First-principles data

HSE06 on r2SCAN geometries predicts that Se on Si's site at the 90° Shockley partial in Si (Fd-3m) (Burgers vector 1/6⟨112⟩, line along ⟨110⟩, glide plane (111), core structure: glide set, with the double-period reconstruction, one defect per 15.4 Å of line) (remark: the same calculation in r2SCAN missed its lab check) has a dislocation binding energy for a Fermi level 0.09 eV above the valence band maximum, positive if attractive of 0.34 eV and a dislocation binding energy for a Fermi level 0.97 eV above the valence band maximum, positive if attractive of 1.19 eV.
RPBE//rev-vdW-DF2 gives MoBr₃* dissociation to MoBr₂* + Br* over Si-precovered, Si-terminated Mo₃Si(110) (17.7 adatoms/nm²) (lateral cell area: 1.35 nm²) (remark: this method puts whole depositions too far uphill; the surface itself rearranges; an adsorbed state may be short-lived; the search may have missed a lower arrangement of the layer) a surface reaction energy ΔE, each adsorbate in its own cell of -0.25 eV.
DFT (r2SCAN) gives a Zn atom (bonded to 4 O; 2.66 Å from the defect) at an O vacancy holding two H (charge +2; as one H on metal and a hydroxyl; the missing O was bonded to 3 In and 1 Zn; nearest metals In at 2.2 Å, In at 2.4 Å, Zn at 2.5 Å, In at 3.1 Å and In at 3.2 Å) in amorphous mixed oxide of indium, gallium and zinc in the atomic proportions 1:3:6 (remark: such values missed their lab check; a learned potential made the glass) a ⁶⁷Zn quadrupolar coupling constant C_Q of -13.5 MHz and a quadrupole asymmetry parameter η of 0.46.
DFT (r2SCAN) predicts that an extra Sc atom in OSG (SiCOH) with a CH3:Si ratio of 1:3 (q = +2, average of the lowest-energy sites of the cells) (remark: the glass is a bond-switching model) has a Bader charge on the Sc atom of 1.67 e and a net magnetic moment (spin) of 1 μB.
PBEsol on r2SCAN geometries predicts that vacancy-mediated migration of aluminum in tantalum nitride (#189) (on the Ta sublattice, in a pair with one Ta vacancy) (remark: not checked against measurements; may not be converged with the cell's size) has an impurity–vacancy binding energy (positive if attractive) of -0.36 eV.
r2SCAN+rVV10 gives the reaction Pb* + 2 F* + 2 Al(CH3)3(g) → Pb vacancy + Pb(CH3)2(g) + 2 AlF(CH3)2(g) at a top Pb atom (originally bonded to 7 F) on β-PbF₂(111) surface (A = 1.35 nm² per surface cell) (remark: this method missed its lab check on which materials etch; may include a rearrangement of the surface; the vacancy's form may be peculiar to r2SCAN+rVV10) a ΔE_overall per atom removed of 1.61 eV.
DFT (r2SCAN) gives an O atom (bonded to 1 In, 1 Ga and 2 Zn; 3.59 Å from the defect) at an O vacancy holding two H (charge +2; as one H on metal and a hydroxyl; the missing O was bonded to 1 In, 1 Ga and 1 Zn; nearest metals Zn at 1.9 Å, Ga at 2.1 Å, In at 2.9 Å, Ga at 3.3 Å and Ga at 3.3 Å) in amorphous mixed oxide of indium, gallium and zinc in the atomic proportions 1:2:1 (remark: such values missed their lab check; a learned potential made the glass) an electric quadrupole coupling constant C_Q of the O-17 nucleus of 2.03 MHz and a quadrupole asymmetry parameter η of 0.78.
transition-state theory with Eckart tunneling on r2SCAN-D4//ωB97X-D3(BJ) predicts that the gas-phase protolysis AlF3 + HBr → AlBrF2 + HF (remark: the same calculation in ωB97M-V missed its lab check on rates; overstated, as the saddle lies below the reactants) has a log10(k∞/cm³ molecule⁻¹ s⁻¹) at 100 °C of -12.7, a log10(k∞/cm³ molecule⁻¹ s⁻¹) at 200 °C of -11.8, a log10(k∞/cm³ molecule⁻¹ s⁻¹) at 300 °C of -11.2 and a log10(k∞/cm³ molecule⁻¹ s⁻¹) at 400 °C of -10.9.
rev-vdW-DF2 on r2SCAN+rVV10 geometries gives Cl/1H-MoS₂ (one Cl atom, free-standing monolayer, one top-side V_S) (permeation TS) (remark: bonds of the sheet break open; new bonds form within the sheet; the guest pulls one of the sheet's atoms from its place) a net spin moment of 1 μB.
hybrid DFT (HSE06) gives substitutional scandium on the silicon site (Sc_Si) in zinc blende silicon carbide (total spin moment of 1 μB in the 0 charge state and 0 μB in the -1 charge state) (remark: from an extrapolated curve; such barriers missed their lab check, and real ones can be far lower) a ΔEb for hole capture, q = -1 (classical, from potential energy curves along the configuration coordinate) of 0.02 eV.
ωB97X-D3(BJ) gives the transition state of the gas-phase oxidative addition IrH(CO)3 + CH3OH → IrH2(CH3O)(CO)3 (singlet path) a modulus of the imaginary frequency ω‡ of 1416 cm-1 and a Hirshfeld charge of the first reactant fragment of 0.11 e.
DFT (r2SCAN) gives a Ga atom (bonded to 4 O; 3.10 Å from the defect) at interstitial H (charge -1; as H on metal; nearest metals Ga at 1.7 Å, Zn at 1.7 Å, Ga at 3.0 Å, Ga at 3.1 Å and Ga at 3.2 Å) in amorphous Ga-Zn oxide (Ga:Zn = 5:1) (remark: such values missed their lab check; a learned potential made the glass; usually not the lowest form at this charge; includes a lasting rearrangement of the glass) a NQCC C_Q for Ga-71 of -13.6 MHz and a quadrupole asymmetry parameter η of 0.42.
PBEsol on r2SCAN geometries gives vacancy-mediated migration of rhodium in ditantalum nitride (#162) (on the Ta sublattice, in a pair with one Ta vacancy) (remark: the same calculation in r2SCAN missed its lab check) a diffusion activation energy at constant vacancy concentration of 2.90 eV.
hybrid DFT (HSE06) predicts that an indium–indium defect pair (In_Hf–In_Hf) in baddeleyite-type hafnia (lowest-energy structure taken separately for each charge) (remark: the pair may not be bound; its two charges lie on unlike sites or axes; not checked against measurements) has a (2-/0) transition level above the valence band of 1.30 eV, a pressure coefficient of ε(0/-2) − EV of 6 meV/GPa and a pressure coefficient of the depth of the (0/-2) charge transition level below the conduction band edge of -5 meV/GPa.
TASK on r2SCAN geometries gives R3m InGaZnO₄ with 11.1% of the Zn atoms replaced by Re (1.4×10²¹ cm⁻³) (crystal whose Ga and Zn sit in distinct layers, charge-neutral dopants in a periodic supercell, lattice of the undoped host from r2SCAN, local symmetry 1, spin-orbit omitted) (remark: not checked against measurements; another form is close in energy, and other methods may prefer it) a Fermi level relative to the conduction band minimum in the rigid-band model of the undoped host with the same number of electrons of 1.249 eV and a rigid-band density of states at the Fermi level of the undoped host at the same electron concentration of 2.1e+21 per eV per cm³.
DFT (r2SCAN) predicts that an O atom (bonded to 2 In and 1 Ga; 2.25 Å from the defect) at an O vacancy (charge +2; the missing O was bonded to 1 In and 2 Ga; nearest metals Ga at 2.1 Å, In at 2.3 Å, Ga at 2.4 Å, Ga at 3.0 Å and In at 3.5 Å) in amorphous In-Ga oxide (In:Ga = 1:1) (remark: not checked against measurements; a learned potential made the glass; without the cell's charged background, about 0.2 eV higher per unit of positive charge; with the core hole its sign may differ) has an initial-state chemical shift of the O 1s binding energy from its mean in the defect-free film of 0.13 eV and an O 1s binding energy shift in the initial-state approximation, relative to the same atom without the defect of 0.49 eV.